Simulation summary

(001) tetragonal TaNi surface (P4/nmm), 11.5 Å slab | HISS+SOC | computed band gap: 0.00 eV
3R-silver indium oxide, substitutional Rh on the Ag site, sublattice concentration 1/7 | TASK | net μ<sub>spin</sub> per cell: 2 μB | maximum atom-resolved spin moment: 1.752 μB
(110) monoclinic Mg<sub>2</sub>Nb<sub>2</sub>O<sub>7</sub> surface (C2/m), 10.4 Å slab | DFT-LDA | ionization potential (IP): 7.41 eV
orthorhombic WMo<sub>3</sub>Se<sub>4</sub>Te<sub>4</sub> (Pmm2), neutral Se vacancy defect (next to 3 Mo), 24 atoms per supercell, pure elements as reference | DFT-LDA (remark: doubtful: it includes the strain energy of another functional's geometry) | formation energy: 3.35 eV
monoclinic RhPtPd<sub>4</sub> (C2/m) | PBEsol+DMFT | largest paramagnetic-state d-shell local moment at long times: 0.480 μB | max. d-shell μ<sub>inst</sub>: 1.335 μB | quasiparticle mass enhancement factor m*/m<sub>b</sub>: 1.270
monoclinic Cs<sub>2</sub>HfF<sub>4</sub>Cl<sub>2</sub> (C2/m), substitutional S on the Cl site, sublattice concentration 1/8 | HSE06 hybrid DFT | lattice parameter a: 13.43 Å | length of lattice vector b: 6.554 Å | cell parameter along the c axis: 5.523 Å | mean nearest-neighbor distance d<sub>NN</sub> of the dopant site: 2.595 Å | change in average atomic volume: 1.059 %
orthorhombic Sc<sub>2</sub>CuSi<sub>3</sub> (Fmmm) | r2SCAN meta-GGA | near-Fermi-level density of states (DOS, window half-width ≈ 0.4 eV): 0.328 states/eV per atom
(010) orthorhombic SrMg<sub>5</sub>In<sub>2</sub> surface (Immm), 8.7 Å slab | TM (remark: doubtful) | near-Fermi-level density of states (DOS, window half-width ≈ 0.2 eV): 0.523 states/eV per atom